Computed values

Within r²SCAN + one-dimensional multiphonon theory with HSE06 coupling, the vacancy–titanium complex (v_Si–Ti_Si) in 4H-carborundum (space group P6_3mc, #186) (on the hexagonal site of Si and the quasi-cubic site of Si, net spin 3 μB at charge -1 and 2 μB at charge -2) (remark: the same atoms are lower as another defect; the spin is unsure; other routes probably dominate; such values missed their lab check badly, and real capture can be far faster) is found to have a direct multiphonon capture cross-section at 300 K (electron capture at charge -1) of 7.1e-21 cm² and a direct multiphonon capture cross-section at 300 K (hole capture at charge -2) of 1.9e-24 cm².

Interstitial tantalum (Ta_i) in GaN (gallium mononitride) (net spin 1 μB at charge +4 and 0 μB at charge +3, in a metastable form at charge +3) was studied in HSE06 + one-dimensional multiphonon theory (remark: the same atoms are lower as another defect; the repulsion is overstated; such values missed their lab check badly, and real capture can be far faster), where its direct multiphonon capture cross-section at 300 K (hole capture at charge +3) equals 8.4e-21 cm², its direct multiphonon capture cross-section at 150 K (hole capture at charge +3) equals 1.3e-22 cm², its direct multiphonon capture cross-section at 450 K (hole capture at charge +3) equals 5.4e-20 cm², its direct multiphonon capture coefficient at 300 K (hole capture at charge +3) equals 8.4e-14 cm³/s and its activation energy of the capture cross-section near 300 K (hole capture at charge +3) equals 0.13 eV.